First-principles data

At the B1WC level, orthorhombic CdHg3SSe3 (Amm2, No. 38) (remark: doubtful: it includes the strain energy of another functional's geometry) shows an energy of mixing from Cd4SSe3 and Hg4SSe3 in the Amm2 structure of 1.793 meV/atom.